{"formula": "copper", "sg": "Fm-3m", "case": "substitutional Bi on the Cu site at the 1/2⟨110⟩ edge dislocation, Burgers vector 1/2⟨110⟩, line along ⟨112⟩, glide plane (111), one defect per 8.7 Å of line", "xc": "GGA-PBEsol", "remark": "the same calculation in r2SCAN missed its lab check", "binding energy to the dislocation (positive = attractive) [eV]": 0.75}
{"formula": "magnesium oxide", "sg": "Fm-3m", "case": "chlorine interstitial defect", "xc": "HSE", "Cl–Mg nearest-neighbour bond length for charge -1 [Å]": 2.16}
{"formula": "gaseous GaMe2(NHMe)", "case": "name: dimethyl(methylamido)gallium", "xc": "PBE0-D3(BJ)//ωB97X-D3(BJ)", "IE_v [eV]": 8.30}
{"formula": "WF6/Ti(0001), clean surface", "case": "coverage 0.84 per nm², reacted: split into WF2 (on Ti) and 4 × F (on Ti), 4 W-F bonds opened", "xc": "vdW-DF2", "remark": "the same calculation in r2SCAN+rVV10 missed its lab check; other products may be lower", "E_ads for reactive adsorption from the gas phase (negative if exothermic) [eV]": -10.22}